Relaxed structures from a DFT study of the aqueous cleavage of the B-O bond of B(OH)2-OSi(OH)3 (a cluster model of borosilicate glass) by F⁻; 2 further explicit waters

They can include metastable forms and fragments. Learned potentials proposed many of the starting structures.

The reactants' complex (1 B, 1 F, 9 H, 8 O and 1 Si atoms, charge -1, singlet), relaxed in B3LYP-D4 in a continuum of water:
20
pbc="F F F"
O 2.952 1.5 -0.715
Si 1.513 0.733 -0.566
O 1.775 -0.735 -1.207
O 0.378 1.621 -1.327
O 1.099 0.624 1.013
B 0.405 -0.038 1.996
O -0.159 -1.267 1.858
O 0.261 0.565 3.228
F 0.049 -2.402 -0.424
O -2.242 -1.545 -1.273
O -2.128 1.075 -0.582
H 2.979 2.456 -0.565
H 1.114 -1.455 -0.952
H -0.57 1.463 -1.056
H -0.058 -1.71 0.965
H 0.681 1.437 3.264
H -1.356 -1.912 -0.994
H -2.265 -1.634 -2.237
H -2.21 0.11 -0.81
H -2.217 1.115 0.383

The products' complex (1 B, 1 F, 9 H, 8 O and 1 Si atoms, charge -1, singlet), relaxed in B3LYP-D4 in a continuum of water:
20
pbc="F F F"
O -0.366 1.579 1.261
Si -1.381 0.314 1.469
O -2.604 0.311 0.383
O -0.552 -1.094 1.454
O -2.172 0.481 2.899
B 1.808 -0.059 -0.943
O 1.91 1.063 0.008
O 0.799 0.254 -1.941
F 3.111 -0.243 -1.554
O 1.411 -1.329 -0.32
O -1.756 -0.589 -2.008
H 0.507 1.408 0.8
H -2.362 -0.026 -0.522
H 0.19 -1.201 0.79
H 2.623 0.923 0.647
H 0.856 1.177 -2.225
H 2.159 -1.739 0.137
H -1.636 0.646 3.689
H -0.798 -0.319 -1.994
H -1.746 -1.557 -2.029

An intermediate (1 B, 1 F, 9 H, 8 O and 1 Si atoms, charge -1, singlet), relaxed in B3LYP-D4 in a continuum of water:
20
pbc="F F F"
O -0.788 -0.32 -1.951
Si -0.591 1.066 -1.105
O -2.03 1.52 -0.462
O -0.195 2.219 -2.216
O 0.569 0.957 0.011
B 1.028 -0.029 0.982
O 2.13 -0.859 0.469
O -0.078 -0.905 1.369
F 1.511 0.707 2.137
O 1.318 -2.011 -1.823
O -2.427 0.255 1.914
H -0.036 -0.969 -1.953
H -2.264 1.114 0.412
H -0.108 3.131 -1.901
H 2.904 -0.316 0.263
H 0.222 -1.624 1.942
H 1.045 -2.921 -1.633
H 1.671 -1.657 -0.96
H -1.549 -0.207 1.832
H -2.333 0.849 2.674
